At the r²SCAN+rVV10 level, WNi3P5 [P4/mmm] shows a theoretical density of 6.92 g/cm³, an energy above the convex hull of competing phases of 346 meV atom⁻¹, an E_coh per atom of 4.69 eV per atom and a density of states at the Fermi level of 0.48 per eV per atom.